Computed values

DFT-r2SCAN gives Ni substituting for Al (site 1 of 3) in Ca2Pt3CuAl4 in C222 (1 in 12) a unit cell dimension a of 6.004 Å, a b lattice parameter of 6.034 Å, a c-axis length of 10.13 Å, an avg. dopant–NN distance (4 neighbors) of 2.537 Å and a volume change per atom of -1.095 %.
DFT-HSE06 gives a Hf dopant on a Sc site in scandium copper silicide (ScCu₆Si₂) in P4/mmm (substitution level 1/4) (remark: doubtful: it includes the strain energy of another functional's geometry) an energy of substitution of 0.36 eV.
r²SCAN+D3(BJ)-ATM gives a K dopant on a Ca site (site 1 of 2) in calcium ruthenium silver oxide (Ca₂RuAgO₆) in R3 (substitution level 1/14) a net spin magnetic moment per cell of 6 μB and a largest on-site spin moment of 1.262 μB.
DFT-r2SCAN predicts that a N dopant on a S site (next to 4 Sc and 2 Sn) in scandium tin sulfide (Sc₂SnS₄) in P4/mmm (25% N-doped) has a unit cell dimension a of 5.140 Å, a c-axis length of 5.205 Å, an avg. dopant–NN distance (6 neighbors) of 2.600 Å and a volume change per atom of -8.026 %.
r²SCAN+rVV10+SOC predicts that a neutral Zr antisite on the Pd site (site 1 of 4) in Y-Zr-Pd compound YZr₂Pd₉ in P4/mmm (supercell of 24 atoms) has a D(E) averaged from about 0.4 eV below to about 0.4 eV above EF of 0.407 states/eV per atom.
DFT-HSE06 predicts that the (010) surface of Hf6CN5 in Cmmm (20.4 Å film) has a calculated electronic band gap of 0.00 eV.
BEEF-vdW predicts that a freestanding sheet of magnesium cobalt bromide (Mg₂CoBr₆) in P3̄1m (1L nanosheet) has a calculated electronic band gap of 0.70 eV.
DFT-HSE06 predicts that the (100) surface of cadmium zinc oxide (CdZn₂O₃) in I4̄m2 (6.6 Å slab) has a calculated electronic band gap of 2.16 eV.
DFT-HSE06 gives a Ge dopant on a Bi site in Au-Cu-Bi compound Au₅CuBi in P4/mmm (substitution level 1/4) an energy of substitution of 0.67 eV.
r²SCAN+SOC gives the (010) surface of alpha-RhBi₂ (13.6 Å slab) a WF of 4.21 eV.
r²SCAN+rVV10 gives a Zn dopant on a Pd site in PdNi₃GeSi₃ in R3 (substitution level 1/4) a D(E) averaged from about 0.4 eV below to about 0.4 eV above EF of 0.394 states/eV per atom.
DFT-HSE06 predicts that a neutral Sc vacancy (next to 5 Cl and 1 Ni) in Sc7NiCl12 in R-3 (40-atom cell) has a calculated largest Eg near the Fermi energy of 0.289 eV, a calculated occupied-unoccupied gap of 0.289 eV, a net spin magnetic moment per cell of 1 μB and a largest on-site spin moment of 0.617 μB.
DFT-PBEsol gives a Ca dopant on a Mg site in magnesium platinum boride (Mg₂Pt₆B) in Fm3̄m (substitution level 1/8) an energy of substitution of -0.32 eV.
DFT (LDA) gives an Ag dopant on a Zn site in strontium zinc aluminum silicide (Sr₄Zn₂AlSi₅) in P6̄m2 (substitution level 1/6) (remark: doubtful: the cells may differ in a second way, such as a distortion that only some of them made, so their differences needn't come from the stated change) a D(E) averaged from about 0.4 eV below to about 0.4 eV above EF of 0.402 states/eV per atom.
DFT-PBEsol predicts that a neutral Ni vacancy in palladium nickel silicide (Pd₃NiSi₄) in Pm (supercell of 32 atoms) has a D(E) averaged from about 0.4 eV below to about 0.4 eV above EF of 0.283 states/eV per atom.
DFT-r2SCAN predicts that the V-Mn-Al compound V₄MnAl in P4/mmm has a D(E) averaged from about 0.4 eV below to about 0.4 eV above EF of 1.075 states/eV per atom.
DFT-r2SCAN predicts that a Te dopant on a P site in silver copper phosphide (AgCu₅P) in P4/mmm (substitution level 1/4) has a D(E) averaged from about 0.4 eV below to about 0.4 eV above EF of 0.317 states/eV per atom.
BEEF-vdW gives molybdenum germanide (Mo₅Ge₃) in C2/c a D(E) averaged from about 0.4 eV below to about 0.4 eV above EF of 0.733 states/eV per atom.
PBEsol+DMFT predicts that a Co dopant on a Rh site in silver rhodium fluoride (AgRhF₄) in P2₁/c (substitution level 1/4) has a largest long-lived d-shell local moment in the paramagnetic state of 2.877 μB and a largest instantaneous d-shell moment m_inst of 2.899 μB.
DFT-PBEsol gives a neutral La vacancy in magnesium lanthanum cobalt carbide (MgLa₂CoC) in P4/mmm (30-site supercell, all Δμ = 0 relative to the elemental phases) a ΔEf of 1.22 eV.
DFT (LDA) predicts that the Ta-Nb-W compound TaNbW₂ in F4̄3m has a Poisson's ratio from the Hill-averaged bulk and shear moduli of 0.349.
DFT-HSE06 predicts that the (110) surface of Ca-La-Cu compound Ca₂LaCu in P4mm (5.1 Å slab) has a calculated electronic band gap of 0.00 eV.
DFT-HSE06 predicts that a Hf dopant on a Ca site in calcium yttrium indium nitride (CaY₂InN) in P4/mmm (16.7% Hf-doped) has a D(E) averaged from about 0.4 eV below to about 0.4 eV above EF of 0.232 states/eV per atom.
r²SCAN+D3(BJ)-ATM gives a neutral interstitial Cu atom in barium platinum bismuth oxide (BaPtBiO₆) in P312 (27-site supercell, all Δμ = 0 relative to the elemental phases) a ΔEf of -2.37 eV.
HISS predicts that a P dopant on a S site (next to 2 Hf and 1 V) in hafnium zirconium vanadium sulfide (Hf₂ZrVS₈) in P2/m (substitution level 1/16) has a net spin magnetic moment per cell of 1 μB and a largest on-site spin moment of 1.122 μB.
OFR2 predicts that a Zr dopant on a Nb site in Nb-W-Co compound NbWCo₄ in P3̄m1 (substitution level 1/6) has a D(E) averaged from about 0.4 eV below to about 0.4 eV above EF of 1.500 states/eV per atom.
DFT-PBEsol predicts that the (001) surface of Cd2SiO4 in Fddd (8.9 Å film) has an electron affinity χ of 5.44 eV.
DFT-HSE06 gives the (100) surface of Ti4FeNi in Cmmm (8.4 Å film) a WF of 3.97 eV.
DFT-r2SCAN gives the (100) surface of Al₂BP₃ in Imm2 (3.6 Å slab) an E_surf of 0.76 J/m2.
rSCAN gives rubidium barium rhodium fluoride (RbBaRhF₆) in F4̄3m a calculated largest Eg near the Fermi energy of 2.766 eV and a calculated occupied-unoccupied gap of 2.766 eV.
GAM gives the (110) surface of Mg-Sc-Ni compound Mg₃ScNi₄ in P4/mmm (10.9 Å slab) a WF of 3.84 eV.
DFT-PBEsol predicts that the (101) surface of Nb-Pd compound NbPd in P4/mmm (11.5 Å slab) has an E_surf of 2.26 J/m2.